Computed values

cadmium-doped tetragonal ZrO₂ (space group P42/nmc) with Cd on 3.12% of its cation sites and compensating vacancies on 1.56% of its O sites, σ = 0, single SQS configuration, Zr₃₁CdO₆₃ | PBEsol (remark: the same calculation in r2SCAN+rVV10 missed its lab check) | relative energy with respect to the ferroelectric Pca2_1 phase: 17.1 meV per formula unit
Hf₀.₅Zr₀.₅O₂ + 3.12 at.% Ga + 3.12 at.% Ta (cation basis), orthorhombic Pbca, antipolar, σ = 0, single SQS configuration, Hf₁₅Zr₁₅GaTaO₆₄ | LDA (remark: not checked against measurements) | relative energy with respect to the ferroelectric Pca2_1 phase: -12.9 meV per formula unit